Computed values

1. V_O–2H complex near the interface of a-SiO2 on a-InGaZnO4, 0.7 Å into the amorphous InGaZnO4 from interface 2: r²SCAN (remark: one site in one model; not checked against measurements) E_b relative to 2 free H atoms (positive if bound), at fixed charge q = 0 5.45 eV